Simulation summary

* Sr(IO3)2·H2O (space group P21/c): r²SCAN0 ΔEf -1.1 eV atom⁻¹; vs observed: Sr(IO3)2(H2O)1 (phase not stated): formation enthalpy -1.1318 eV/atom (298 K)
* C4GaNb8 (space group C2/m): r²SCAN ΔEf -0.5 eV atom⁻¹
* NY3Zn (space group Pnma): r²SCAN ΔEf -1.0 eV atom⁻¹
* CoSi2Y2 (space group C2/m): GGA-PBEsol ΔEf -0.8 eV atom⁻¹